Relaxed structures from a DFT study of OH adsorbed on α-cristobalite SiO2(101) with 4.9 OCH3 per nm²

They can include metastable forms and reference structures, such as a clean host or a free molecule. Learned potentials proposed many of the starting structures, and made any amorphous part.

A slab (C8H33O65Si32, net moment 1 μB), relaxed in r2SCAN+rVV10 with the first 40 atoms held:
138
Lattice="12.8567 0 0 -2.0524 12.6918 0 0 0 27" pbc="T T F"
H 7.08 2.814 5
H 3.353 5.987 5
H -0.375 9.16 5
H 8.755 12.333 5
H 1.73 0.184 5.474
H 10.859 3.357 5.474
H 7.132 6.53 5.474
H 3.405 9.703 5.474
O 5.86 1.102 6.332
O 2.133 4.275 6.332
O 11.262 7.448 6.332
O 7.535 10.621 6.332
Si 6.589 2.542 6.355
Si 2.862 5.715 6.355
Si -0.866 8.888 6.355
Si 8.264 12.061 6.355
Si 2.254 0.294 6.843
O 9.267 0.518 6.773
Si 11.383 3.467 6.843
O 5.539 3.691 6.773
Si 7.656 6.64 6.843
O 1.812 6.864 6.773
Si 3.929 9.813 6.843
O 10.941 10.037 6.773
O 0 2.816 6.898
O 9.129 5.989 6.898
O 5.402 9.162 6.898
O 1.675 12.335 6.898
Si 5.232 0.017 7.345
O 2.383 1.84 7.29
Si 1.505 3.19 7.345
O 11.512 5.013 7.29
Si 10.634 6.363 7.345
O 7.785 8.186 7.29
Si 6.907 9.536 7.345
O 4.058 11.358 7.29
O 7.806 2.577 7.414
O 4.078 5.75 7.414
O 0.351 8.923 7.414
O 9.48 12.096 7.414
Si 9.102 1.717 7.841
Si 5.376 4.89 7.844
Si 1.649 8.063 7.842
Si 10.779 11.238 7.846
O 10.407 2.673 7.867
O 6.679 5.847 7.866
O 2.951 9.02 7.866
O -0.776 12.196 7.865
O 5.267 0.651 8.835
O 1.531 3.85 8.817
O 10.671 6.998 8.831
O 6.923 10.175 8.83
O 8.892 1.102 9.314
O 5.19 4.279 9.327
O 1.455 7.451 9.323
O 10.607 10.637 9.334
Si 4.749 0.372 10.338
Si 1.049 3.587 10.329
O 9.421 5.279 10.338
Si 10.14 6.723 10.328
Si 6.373 9.979 10.339
O 1.891 11.661 10.321
O 0.387 2.118 10.382
O 5.607 8.548 10.38
O 11.089 0.613 10.719
Si 9.594 1.224 10.76
O 3.742 1.556 10.793
O 7.32 3.79 10.845
Si 5.854 4.459 10.791
O -0.02 4.706 10.779
Si 2.099 7.61 10.795
O 9.091 7.871 10.754
Si -1.628 10.778 10.82
O 5.397 11.174 10.768
O 3.567 6.941 10.862
O -0.162 10.105 10.912
O 9.71 2.781 11.192
O 5.989 6.027 11.16
O 2.249 9.17 11.193
Si 12.552 0.99 11.293
O 2.317 3.705 11.319
Si 8.834 4.131 11.307
Si 5.071 7.352 11.306
Si 1.355 10.511 11.307
O -1.477 12.327 11.259
O 5.95 0.36 11.406
O 11.37 6.79 11.375
O 7.63 9.962 11.367
O 8.733 0.4 11.834
Si 3.558 2.802 11.808
Si -0.202 5.929 11.828
O 1.127 6.858 11.844
Si 8.907 9.089 11.805
O 10.242 10.009 11.84
O 4.906 3.701 11.862
Si 5.245 12.327 11.988
O 12.472 1.577 12.804
O 8.897 4.677 12.832
O 1.474 11.086 12.824
O 5.124 7.853 12.851
O 5.095 11.085 13.211
O 3.162 2.344 13.311
O -0.492 5.414 13.333
O 8.614 8.568 13.311
O 7.064 0.465 13.594
H 0.559 3.652 13.696
H 9.674 6.815 13.684
H 6.382 9.617 13.726
H 6.118 0.508 13.785
H 4.098 0.559 13.781
H 10.819 0.739 13.75
C 11.904 0.828 13.871
H 10.251 3.529 13.905
C 9.204 3.839 13.944
H 4.229 6.279 13.887
H 6.01 6.311 13.924
C 5.109 6.929 13.933
H 0.511 9.59 13.916
C 1.41 10.214 13.947
H 7.047 11.259 13.915
H 10.288 12.518 13.928
H 8.564 2.952 13.964
H 10.554 8.321 14.04
H 2.291 9.568 13.981
C 6.157 10.642 14.035
C 0.469 4.67 14.082
H 1.451 5.151 14.051
C 9.576 7.832 14.068
C 3.958 1.57 14.183
H 4.925 2.055 14.363
H 12.114 1.359 14.8
H 1.378 10.829 14.847
H 9.037 4.421 14.851
H 5.075 7.502 14.861
H 3.434 1.489 15.136
H 0.124 4.636 15.116
H 9.226 7.797 15.1
H 5.815 10.639 15.07

A slab (C8H33O65Si32, net moment 1 μB), relaxed in r2SCAN+rVV10 with the first 40 atoms held:
138
Lattice="12.8567 0 0 -2.0524 12.6918 0 0 0 27" pbc="T T F"
H 7.08 2.814 5
H 3.353 5.987 5
H -0.375 9.16 5
H 8.755 12.333 5
H 1.73 0.184 5.474
H 10.859 3.357 5.474
H 7.132 6.53 5.474
H 3.405 9.703 5.474
O 5.86 1.102 6.332
O 2.133 4.275 6.332
O 11.262 7.448 6.332
O 7.535 10.621 6.332
Si 6.589 2.542 6.355
Si 2.862 5.715 6.355
Si -0.866 8.888 6.355
Si 8.264 12.061 6.355
Si 2.254 0.294 6.843
O 9.267 0.518 6.773
Si 11.383 3.467 6.843
O 5.539 3.691 6.773
Si 7.656 6.64 6.843
O 1.812 6.864 6.773
Si 3.929 9.813 6.843
O 10.941 10.037 6.773
O 0 2.816 6.898
O 9.129 5.989 6.898
O 5.402 9.162 6.898
O 1.675 12.335 6.898
Si 5.232 0.017 7.345
O 2.383 1.84 7.29
Si 1.505 3.19 7.345
O 11.512 5.013 7.29
Si 10.634 6.363 7.345
O 7.785 8.186 7.29
Si 6.907 9.536 7.345
O 4.058 11.358 7.29
O 7.806 2.577 7.414
O 4.078 5.75 7.414
O 0.351 8.923 7.414
O 9.48 12.096 7.414
Si 9.102 1.717 7.841
Si 5.376 4.89 7.844
Si 1.649 8.063 7.842
Si 10.779 11.238 7.846
O 10.407 2.673 7.867
O 6.679 5.847 7.866
O 2.952 9.02 7.866
O -0.776 12.196 7.865
O 5.267 0.651 8.835
O 1.531 3.85 8.817
O 10.671 6.998 8.831
O 6.923 10.175 8.83
O 8.892 1.101 9.313
O 5.19 4.279 9.328
O 1.453 7.451 9.322
O 10.606 10.637 9.334
Si 4.75 0.37 10.338
Si 1.05 3.585 10.33
O 9.423 5.278 10.339
Si 10.141 6.722 10.329
Si 6.375 9.978 10.34
O 1.894 11.658 10.319
O 0.388 2.116 10.382
O 5.612 8.546 10.382
O 11.09 0.612 10.718
Si 9.595 1.223 10.759
O 3.742 1.553 10.794
O 7.321 3.79 10.844
Si 5.855 4.458 10.791
O -0.02 4.704 10.78
Si 2.1 7.609 10.794
O 9.092 7.869 10.756
Si -1.627 10.777 10.819
O 5.397 11.171 10.77
O 3.567 6.939 10.856
O -0.161 10.104 10.909
O 9.711 2.78 11.192
O 5.987 6.025 11.164
O 2.249 9.167 11.194
Si 12.553 0.989 11.293
O 2.318 3.703 11.319
Si 8.835 4.13 11.307
Si 5.07 7.351 11.305
Si 1.356 10.509 11.305
O -1.476 12.325 11.259
O 5.951 0.359 11.406
O 11.373 6.789 11.374
O 7.632 9.962 11.366
O 8.735 0.398 11.833
Si 3.559 2.799 11.809
Si -0.201 5.928 11.828
O 1.13 6.855 11.844
Si 8.909 9.088 11.806
O 10.244 10.007 11.84
O 4.907 3.697 11.861
Si 5.246 12.326 11.988
O 12.472 1.575 12.803
O 8.898 4.675 12.832
O 5.114 7.854 12.85
O 1.472 11.087 12.822
O 5.094 11.084 13.212
O 3.162 2.342 13.311
O -0.492 5.414 13.333
O 8.616 8.569 13.312
O 7.066 0.464 13.594
H 10.82 0.736 13.75
H 0.554 3.648 13.696
H 9.67 6.812 13.684
H 6.378 9.612 13.726
H 6.12 0.507 13.786
H 4.1 0.556 13.778
C 11.905 0.827 13.871
H 10.251 3.529 13.907
C 9.203 3.836 13.944
H 4.136 6.317 13.867
H 5.916 6.276 13.939
C 5.04 6.931 13.931
H 0.469 9.624 13.923
C 1.389 10.218 13.946
H 7.048 11.253 13.913
H 10.291 12.517 13.929
H 8.566 2.947 13.96
H 10.555 8.315 14.039
H 2.248 9.542 13.974
C 6.156 10.638 14.034
C 0.466 4.666 14.082
H 1.45 5.144 14.051
C 9.576 7.829 14.067
C 3.958 1.566 14.182
H 4.924 2.052 14.364
H 12.114 1.358 14.8
H 1.385 10.833 14.846
H 9.032 4.416 14.851
H 5.013 7.504 14.858
H 3.432 1.482 15.134
H 0.122 4.633 15.116
H 9.227 7.795 15.1
H 5.815 10.637 15.07

A slab (C8H33O65Si32, net moment 1 μB), relaxed in r2SCAN+rVV10 with the first 40 atoms held:
138
Lattice="12.8567 0 0 -2.0524 12.6918 0 0 0 27" pbc="T T F"
H 7.08 2.814 5
H 3.353 5.987 5
H -0.375 9.16 5
H 8.755 12.333 5
H 1.73 0.184 5.474
H 10.859 3.357 5.474
H 7.132 6.53 5.474
H 3.405 9.703 5.474
O 5.86 1.102 6.332
O 2.133 4.275 6.332
O 11.262 7.448 6.332
O 7.535 10.621 6.332
Si 6.589 2.542 6.355
Si 2.862 5.715 6.355
Si -0.866 8.888 6.355
Si 8.264 12.061 6.355
Si 2.254 0.294 6.843
O 9.267 0.518 6.773
Si 11.383 3.467 6.843
O 5.539 3.691 6.773
Si 7.656 6.64 6.843
O 1.812 6.864 6.773
Si 3.929 9.813 6.843
O 10.941 10.037 6.773
O 0 2.816 6.898
O 9.129 5.989 6.898
O 5.402 9.162 6.898
O 1.675 12.335 6.898
Si 5.232 0.017 7.345
O 2.383 1.84 7.29
Si 1.505 3.19 7.345
O 11.512 5.013 7.29
Si 10.634 6.363 7.345
O 7.785 8.186 7.29
Si 6.907 9.536 7.345
O 4.058 11.358 7.29
O 7.806 2.577 7.414
O 4.078 5.75 7.414
O 0.351 8.923 7.414
O 9.48 12.096 7.414
Si 9.104 1.718 7.845
Si 5.377 4.891 7.845
Si 1.65 8.065 7.843
Si 10.779 11.237 7.845
O 10.406 2.675 7.865
O 6.68 5.846 7.865
O 2.952 9.02 7.866
O -0.776 12.194 7.865
O 5.262 0.655 8.829
O 1.533 3.829 8.831
O 10.661 7.004 8.829
O 6.933 10.173 8.83
O 8.913 1.115 9.328
O 5.179 4.291 9.328
O 1.456 7.463 9.33
O 10.586 10.63 9.326
Si 4.698 0.394 10.318
O 0.203 2.142 10.308
Si 0.977 3.557 10.319
O 9.35 5.319 10.322
Si 10.099 6.749 10.318
O 5.611 8.486 10.311
Si 6.37 9.913 10.32
O 1.88 11.662 10.307
O 3.67 1.565 10.729
O -0.048 4.732 10.746
O 9.075 7.915 10.742
O 5.343 11.084 10.734
Si 9.523 1.281 10.817
Si 5.796 4.457 10.813
Si 2.082 7.641 10.808
Si -1.657 10.8 10.813
O 10.992 0.621 10.913
O 7.265 3.793 10.898
O 3.541 6.972 10.917
O -0.19 10.135 10.909
O 9.666 2.841 11.214
O 5.939 6.013 11.217
O 2.21 9.193 11.223
O -1.51 12.361 11.204
Si 12.509 1.011 11.323
Si 8.778 4.187 11.318
Si 5.061 7.365 11.336
Si 1.322 10.543 11.326
O 5.912 0.437 11.381
O 2.19 3.605 11.384
O 11.329 6.797 11.371
O 7.588 9.959 11.38
O 8.529 0.529 11.842
Si 3.493 2.754 11.817
O 4.811 3.696 11.841
Si -0.236 5.942 11.793
O 1.084 6.883 11.847
Si 8.886 9.112 11.822
O 10.207 10.052 11.842
Si 5.158 12.276 11.818
O -0.235 1.61 12.82
O 8.877 4.789 12.818
O 5.177 7.979 12.822
O 1.424 11.151 12.82
O 3.201 2.216 13.31
O -0.541 5.412 13.308
O 8.606 8.576 13.318
O 4.872 11.741 13.313
H 0.985 3.984 13.616
H 4.408 0.572 13.73
H 9.753 6.894 13.74
H 6.094 10.099 13.692
H 1.018 0.273 13.804
H 6.042 6.371 13.825
H 1.777 7.249 13.792
H 2.581 9.797 13.899
C 0.106 0.849 13.974
H 9.804 3.321 13.96
C 8.925 3.972 13.982
C 5.412 7.242 14.023
C 1.649 10.359 13.986
C 4.182 1.566 14.119
H 8.024 3.357 14.071
C 0.235 4.61 14.086
C 9.587 7.907 14.11
H 10.535 8.453 14.104
C 5.85 11.076 14.111
H 12.148 0.172 14.247
H 5.102 2.155 14.163
H 0.824 9.663 14.158
H 6.762 11.674 14.186
H 4.46 6.934 14.46
O 2.001 7.114 14.72
H 5.937 7.901 14.714
H 0.277 1.55 14.791
H 8.989 4.632 14.848
H 1.723 11.037 14.836
H 1.612 6.245 14.895
H -0.215 4.344 15.032
H 3.77 1.477 15.124
H 9.21 7.863 15.131
H 5.426 10.944 15.107

A slab (C8H33O65Si32, net moment 1 μB), relaxed in r2SCAN+rVV10 with the first 40 atoms held:
138
Lattice="12.8567 0 0 -2.0524 12.6918 0 0 0 27" pbc="T T F"
H 7.08 2.814 5
H 3.353 5.987 5
H -0.375 9.16 5
H 8.755 12.333 5
H 1.73 0.184 5.474
H 10.859 3.357 5.474
H 7.132 6.53 5.474
H 3.405 9.703 5.474
O 5.86 1.102 6.332
O 2.133 4.275 6.332
O 11.262 7.448 6.332
O 7.535 10.621 6.332
Si 6.589 2.542 6.355
Si 2.862 5.715 6.355
Si -0.866 8.888 6.355
Si 8.264 12.061 6.355
Si 2.254 0.294 6.843
O 9.267 0.518 6.773
Si 11.383 3.467 6.843
O 5.539 3.691 6.773
Si 7.656 6.64 6.843
O 1.812 6.864 6.773
Si 3.929 9.813 6.843
O 10.941 10.037 6.773
O 0 2.816 6.898
O 9.129 5.989 6.898
O 5.402 9.162 6.898
O 1.675 12.335 6.898
Si 5.232 0.017 7.345
O 2.383 1.84 7.29
Si 1.505 3.19 7.345
O 11.512 5.013 7.29
Si 10.634 6.363 7.345
O 7.785 8.186 7.29
Si 6.907 9.536 7.345
O 4.058 11.358 7.29
O 7.806 2.577 7.414
O 4.078 5.75 7.414
O 0.351 8.923 7.414
O 9.48 12.096 7.414
Si 9.105 1.718 7.845
Si 5.375 4.892 7.842
Si 1.648 8.064 7.842
Si 10.779 11.237 7.846
O 10.406 2.675 7.867
O 6.681 5.845 7.867
O 2.953 9.018 7.866
O -0.775 12.193 7.864
O 5.263 0.653 8.831
O 1.536 3.828 8.83
O 10.668 7.001 8.829
O 6.945 10.166 8.833
O 8.911 1.127 9.336
O 5.167 4.295 9.327
O 1.436 7.453 9.319
O 10.588 10.632 9.328
Si 4.706 0.378 10.321
O 0.228 2.124 10.3
Si 0.981 3.553 10.321
O 9.402 5.284 10.318
Si 10.129 6.732 10.324
O 5.644 8.463 10.315
Si 6.396 9.893 10.325
O 1.898 11.642 10.304
O -0.048 4.719 10.749
O 9.079 7.879 10.746
O 5.361 11.058 10.738
Si 9.529 1.279 10.821
O 3.677 1.54 10.75
Si 5.777 4.451 10.811
O 3.539 6.939 10.849
Si 2.071 7.61 10.795
Si -1.651 10.792 10.815
O 10.997 0.627 10.912
O 7.254 3.793 10.878
O -0.18 10.133 10.898
O 5.927 6 11.244
O 2.224 9.166 11.197
O -1.522 12.346 11.226
Si 12.519 1.014 11.329
O 9.638 2.832 11.261
Si 8.763 4.182 11.293
Si 5.037 7.349 11.306
Si 1.338 10.514 11.312
O 5.928 0.413 11.378
O 2.201 3.594 11.381
O 11.345 6.781 11.382
O 7.608 9.93 11.39
O 8.538 0.506 11.845
Si 3.489 2.736 11.829
O 4.815 3.674 11.845
Si -0.222 5.918 11.827
O 1.104 6.853 11.841
Si 8.906 9.078 11.827
O 10.226 10.018 11.837
Si 5.164 12.245 11.82
O -0.214 1.649 12.803
O 8.796 4.843 12.795
O 5.067 7.974 12.799
O 1.452 11.099 12.817
O 3.215 2.212 13.328
O -0.508 5.4 13.326
O 8.64 8.539 13.324
O 4.895 11.72 13.318
H 4.36 0.519 13.724
H 8.906 1.177 13.724
H 0.668 3.724 13.705
H 7.142 3.883 13.672
H 9.889 6.937 13.789
H 5.981 10.005 13.772
C 8.065 4.424 13.857
H 3.747 6.84 13.944
H 2.721 9.832 13.862
H -1.933 12.585 13.881
C 12.625 0.918 14.03
H 5.459 6.347 14.035
C 4.78 7.201 13.959
C 1.737 10.297 13.959
C 4.194 1.526 14.11
H 5.144 2.068 14.115
C 0.456 4.71 14.121
C 9.651 7.944 14.137
H 10.564 8.547 14.129
H 0.979 9.52 14.094
C 5.866 11.034 14.116
H 6.835 11.539 14.08
H 1.387 5.282 14.186
H 11.614 0.916 14.44
H 9.043 2.473 14.503
O 9.213 1.523 14.571
H 0.447 1.419 14.722
H 8.223 4.984 14.768
H 4.92 7.843 14.829
H 1.736 10.951 14.83
H 3.816 1.466 15.13
H 0.036 4.597 15.12
H 5.509 11.047 15.145
H 9.267 7.897 15.156

A slab (C8H33O65Si32, net moment 1 μB), relaxed in r2SCAN+rVV10 with the first 40 atoms held:
138
Lattice="12.8567 0 0 -2.0524 12.6918 0 0 0 27" pbc="T T F"
H 7.08 2.814 5
H 3.353 5.987 5
H -0.375 9.16 5
H 8.755 12.333 5
H 1.73 0.184 5.474
H 10.859 3.357 5.474
H 7.132 6.53 5.474
H 3.405 9.703 5.474
O 5.86 1.102 6.332
O 2.133 4.275 6.332
O 11.262 7.448 6.332
O 7.535 10.621 6.332
Si 6.589 2.542 6.355
Si 2.862 5.715 6.355
Si -0.866 8.888 6.355
Si 8.264 12.061 6.355
Si 2.254 0.294 6.843
O 9.267 0.518 6.773
Si 11.383 3.467 6.843
O 5.539 3.691 6.773
Si 7.656 6.64 6.843
O 1.812 6.864 6.773
Si 3.929 9.813 6.843
O 10.941 10.037 6.773
O 0 2.816 6.898
O 9.129 5.989 6.898
O 5.402 9.162 6.898
O 1.675 12.335 6.898
Si 5.232 0.017 7.345
O 2.383 1.84 7.29
Si 1.505 3.19 7.345
O 11.512 5.013 7.29
Si 10.634 6.363 7.345
O 7.785 8.186 7.29
Si 6.907 9.536 7.345
O 4.058 11.358 7.29
O 7.806 2.577 7.414
O 4.078 5.75 7.414
O 0.351 8.923 7.414
O 9.48 12.096 7.414
Si 9.103 1.717 7.845
Si 5.376 4.89 7.843
Si 1.651 8.065 7.847
Si 10.777 11.238 7.842
O 10.407 2.672 7.866
O 6.678 5.847 7.865
O 2.952 9.023 7.865
O -0.773 12.19 7.867
O 5.265 0.657 8.828
O 1.539 3.824 8.832
O 10.664 6.996 8.832
O 6.935 10.172 8.83
O 8.901 1.112 9.327
O 5.178 4.277 9.321
O 1.467 7.483 9.341
O 10.563 10.642 9.326
Si 4.719 0.391 10.32
O 0.227 2.118 10.297
Si 0.977 3.55 10.319
O 9.332 5.297 10.295
Si 10.097 6.72 10.318
O 5.611 8.481 10.312
Si 6.376 9.906 10.32
O 1.937 11.636 10.313
O 3.671 1.54 10.74
O -0.059 4.712 10.736
O 9.069 7.888 10.737
O 5.351 11.075 10.741
Si 9.521 1.27 10.811
Si 5.795 4.438 10.806
Si 2.061 7.627 10.839
Si -1.68 10.797 10.81
O 10.989 0.603 10.887
O 7.262 3.773 10.897
O 3.537 6.985 10.939
O -0.205 10.136 10.87
O 9.667 2.828 11.214
O 5.94 5.999 11.195
O -1.53 12.347 11.241
Si 12.498 1.011 11.311
Si 8.776 4.173 11.311
Si 5.066 7.349 11.324
O 2.183 9.185 11.274
Si 1.301 10.532 11.289
O 5.934 0.44 11.38
O 2.188 3.582 11.387
O 11.307 6.749 11.386
O 7.596 9.942 11.378
Si 3.49 2.737 11.823
O 4.806 3.684 11.834
Si -0.246 5.902 11.822
O 1.066 6.852 11.838
Si 8.887 9.082 11.818
O 10.213 10.018 11.842
Si 5.169 12.267 11.826
O 8.545 0.512 11.85
O 12.577 1.649 12.796
O 8.872 4.779 12.809
O 5.208 7.931 12.832
O 1.321 11.206 12.786
O 3.228 2.194 13.319
O -0.524 5.361 13.316
O 8.6 8.549 13.313
O 4.857 11.724 13.31
H 6.54 6.615 13.739
H 9.803 6.896 13.711
H -0.134 10.002 13.72
H 6.198 10.161 13.66
H 4.473 0.59 13.784
H 0.769 3.793 13.774
H 3.646 8.8 13.811
H 10.119 3.511 13.882
C 0.678 10.705 13.87
H 0.364 0.092 14.013
C 12.458 0.875 13.983
C 9.14 3.99 13.965
C 5.607 7.136 13.957
H 11.467 0.415 14.054
C 4.239 1.598 14.131
H 5.153 2.198 14.12
H 8.37 3.226 14.107
C 0.487 4.781 14.143
C 9.57 7.881 14.118
C 5.798 11.052 14.149
H 1.371 5.422 14.183
H 4.823 6.42 14.213
H 10.491 8.468 14.187
H 2.354 9.348 14.421
H 6.622 11.721 14.408
O 3.107 8.773 14.612
H 12.601 1.544 14.832
H 9.142 4.657 14.827
H 5.752 7.814 14.796
H 0.768 11.299 14.769
H 0.073 4.688 15.147
H 9.147 7.771 15.117
H 5.269 10.751 15.052
H 3.857 1.553 15.151

A slab (C8H33O65Si32, net moment 1 μB), relaxed in r2SCAN+rVV10 with the first 40 atoms held:
138
Lattice="12.8567 0 0 -2.0524 12.6918 0 0 0 27" pbc="T T F"
H 7.08 2.814 5
H 3.353 5.987 5
H -0.375 9.16 5
H 8.755 12.333 5
H 1.73 0.184 5.474
H 10.859 3.357 5.474
H 7.132 6.53 5.474
H 3.405 9.703 5.474
O 5.86 1.102 6.332
O 2.133 4.275 6.332
O 11.262 7.448 6.332
O 7.535 10.621 6.332
Si 6.589 2.542 6.355
Si 2.862 5.715 6.355
Si -0.866 8.888 6.355
Si 8.264 12.061 6.355
Si 2.254 0.294 6.843
O 9.267 0.518 6.773
Si 11.383 3.467 6.843
O 5.539 3.691 6.773
Si 7.656 6.64 6.843
O 1.812 6.864 6.773
Si 3.929 9.813 6.843
O 10.941 10.037 6.773
O 0 2.816 6.898
O 9.129 5.989 6.898
O 5.402 9.162 6.898
O 1.675 12.335 6.898
Si 5.232 0.017 7.345
O 2.383 1.84 7.29
Si 1.505 3.19 7.345
O 11.512 5.013 7.29
Si 10.634 6.363 7.345
O 7.785 8.186 7.29
Si 6.907 9.536 7.345
O 4.058 11.358 7.29
O 7.806 2.577 7.414
O 4.078 5.75 7.414
O 0.351 8.923 7.414
O 9.48 12.096 7.414
Si 9.103 1.717 7.845
Si 5.376 4.89 7.843
Si 1.651 8.065 7.847
Si 10.777 11.238 7.842
O 10.407 2.672 7.866
O 6.679 5.847 7.865
O 2.952 9.023 7.865
O -0.773 12.19 7.867
O 5.265 0.657 8.828
O 1.539 3.824 8.832
O 10.664 6.996 8.832
O 6.935 10.172 8.83
O 8.9 1.112 9.327
O 5.178 4.277 9.321
O 1.467 7.483 9.341
O 10.563 10.643 9.326
Si 4.719 0.391 10.321
O 0.23 2.116 10.297
Si 0.978 3.55 10.32
O 9.333 5.296 10.295
Si 10.098 6.719 10.318
O 5.612 8.481 10.311
Si 6.377 9.905 10.32
O 1.939 11.635 10.314
O 3.671 1.539 10.741
O -0.059 4.71 10.736
O 9.069 7.887 10.738
O 5.351 11.073 10.742
Si 9.521 1.27 10.811
Si 5.795 4.438 10.806
Si 2.062 7.626 10.839
Si -1.68 10.797 10.81
O 10.99 0.603 10.885
O 7.263 3.773 10.894
O 3.537 6.984 10.938
O -0.204 10.136 10.869
O 9.667 2.827 11.215
O 5.941 5.999 11.195
O -1.531 12.346 11.243
Si 12.498 1.011 11.31
Si 8.776 4.172 11.31
Si 5.066 7.349 11.324
O 2.183 9.185 11.274
Si 1.301 10.532 11.289
O 5.935 0.44 11.379
O 2.189 3.582 11.387
O 11.308 6.747 11.386
O 7.597 9.941 11.378
Si 3.491 2.736 11.823
O 4.808 3.683 11.834
Si -0.246 5.901 11.822
O 1.066 6.85 11.838
Si 8.888 9.081 11.818
O 10.214 10.017 11.841
Si 5.17 12.266 11.826
O 8.546 0.51 11.85
O 12.573 1.651 12.795
O 8.869 4.779 12.808
O 5.208 7.932 12.831
O 1.321 11.205 12.786
O 3.229 2.195 13.32
O -0.523 5.36 13.316
O 8.601 8.549 13.313
O 4.857 11.724 13.311
H 6.537 6.615 13.741
H 9.798 6.892 13.714
H -0.14 10.006 13.716
H 6.196 10.16 13.661
H 4.472 0.589 13.785
H 0.769 3.792 13.775
H 3.638 8.799 13.804
H 10.136 3.542 13.894
C 0.673 10.708 13.869
H 0.308 0.078 14.02
H 11.42 0.448 14.044
C 12.424 0.882 13.982
C 9.141 3.989 13.963
C 5.603 7.137 13.957
C 4.24 1.598 14.131
H 5.155 2.197 14.12
H 8.394 3.199 14.086
C 0.488 4.78 14.144
C 9.571 7.879 14.118
C 5.798 11.051 14.149
H 1.372 5.421 14.182
H 4.818 6.423 14.212
H 10.495 8.462 14.18
H 2.346 9.342 14.418
H 6.624 11.72 14.407
O 3.095 8.761 14.602
H 12.577 1.547 14.831
H 9.105 4.649 14.83
H 5.747 7.815 14.796
H 0.758 11.304 14.766
H 0.074 4.69 15.148
H 9.151 7.775 15.118
H 5.27 10.753 15.054
H 3.859 1.554 15.151

A slab (C8H33O65Si32, net moment 1 μB), relaxed in r2SCAN+rVV10 with the first 40 atoms held:
138
Lattice="12.8567 0 0 -2.0524 12.6918 0 0 0 27" pbc="T T F"
H 7.08 2.814 5
H 3.353 5.987 5
H -0.375 9.16 5
H 8.755 12.333 5
H 1.73 0.184 5.474
H 10.859 3.357 5.474
H 7.132 6.53 5.474
H 3.405 9.703 5.474
O 5.86 1.102 6.332
O 2.133 4.275 6.332
O 11.262 7.448 6.332
O 7.535 10.621 6.332
Si 6.589 2.542 6.355
Si 2.862 5.715 6.355
Si -0.866 8.888 6.355
Si 8.264 12.061 6.355
Si 2.254 0.294 6.843
O 9.267 0.518 6.773
Si 11.383 3.467 6.843
O 5.539 3.691 6.773
Si 7.656 6.64 6.843
O 1.812 6.864 6.773
Si 3.929 9.813 6.843
O 10.941 10.037 6.773
O 0 2.816 6.898
O 9.129 5.989 6.898
O 5.402 9.162 6.898
O 1.675 12.335 6.898
Si 5.232 0.017 7.345
O 2.383 1.84 7.29
Si 1.505 3.19 7.345
O 11.512 5.013 7.29
Si 10.634 6.363 7.345
O 7.785 8.186 7.29
Si 6.907 9.536 7.345
O 4.058 11.358 7.29
O 7.806 2.577 7.414
O 4.078 5.75 7.414
O 0.351 8.923 7.414
O 9.48 12.096 7.414
Si 9.102 1.717 7.842
Si 5.377 4.891 7.846
Si 1.65 8.064 7.845
Si 10.777 11.238 7.842
O 10.407 2.672 7.866
O 6.679 5.847 7.864
O 2.951 9.021 7.866
O -0.773 12.19 7.867
O 5.267 0.654 8.83
O 1.544 3.821 8.833
O 10.664 6.999 8.831
O 6.938 10.173 8.83
O 8.892 1.107 9.319
O 5.184 4.286 9.328
O 1.456 7.473 9.335
O 10.569 10.641 9.327
Si 4.726 0.385 10.324
O 0.243 2.115 10.312
Si 0.994 3.546 10.324
O 9.352 5.296 10.303
Si 10.108 6.723 10.32
O 5.63 8.469 10.3
Si 6.383 9.898 10.322
O 1.947 11.629 10.317
O 3.677 1.532 10.745
O -0.041 4.71 10.739
O 5.354 11.064 10.749
Si 9.525 1.264 10.796
Si 5.802 4.445 10.814
Si 2.074 7.624 10.821
O 9.079 7.886 10.75
Si -1.678 10.797 10.812
O 10.993 0.595 10.853
O 7.274 3.786 10.896
O 3.542 6.973 10.911
O -0.201 10.139 10.879
O 9.677 2.821 11.199
O 5.931 6 11.226
O -1.528 12.345 11.244
Si 12.492 1.004 11.306
Si 8.791 4.168 11.312
Si 5.063 7.36 11.329
O 2.183 9.177 11.261
Si 1.308 10.528 11.293
O 5.942 0.434 11.383
O 2.205 3.582 11.39
O 11.33 6.758 11.378
O 7.602 9.939 11.381
O 8.558 0.506 11.841
Si 3.504 2.73 11.827
O 4.823 3.671 11.837
Si -0.238 5.898 11.82
O 1.083 6.851 11.845
Si 8.891 9.081 11.829
O 10.216 10.02 11.845
Si 5.18 12.262 11.828
O 12.528 1.633 12.797
O 8.901 4.757 12.815
O 5.186 7.995 12.802
O 1.342 11.19 12.794
O 3.239 2.191 13.324
O -0.509 5.373 13.318
O 8.618 8.557 13.329
O 4.894 11.745 13.326
H 9.76 6.863 13.726
H 1.443 7.529 13.723
H 6.069 10.068 13.707
H -0.319 10.243 13.672
H 4.487 0.589 13.791
H 0.583 3.662 13.771
H 11.192 0.518 13.941
H 10.163 3.5 13.881
H 5.501 6.238 13.883
C 0.609 10.776 13.856
H 0.041 0.004 14.037
C 12.23 0.867 13.958
C 9.173 3.955 13.96
C 5.156 7.265 14.029
C 4.25 1.597 14.137
H 5.163 2.2 14.127
H 8.42 3.171 14.081
C 0.461 4.689 14.118
H 1.427 5.198 14.091
C 9.597 7.871 14.11
H 10.549 8.411 14.111
C 5.858 11.055 14.122
H 6.789 11.626 14.185
H 4.143 7.27 14.434
H 1.575 8.825 14.504
O 1.747 7.875 14.572
H 5.834 7.762 14.725
H 12.375 1.508 14.827
H 9.149 4.608 14.833
H 0.771 11.337 14.767
H 0.097 4.695 15.145
H 9.222 7.815 15.131
H 5.438 10.944 15.121
H 3.868 1.552 15.156
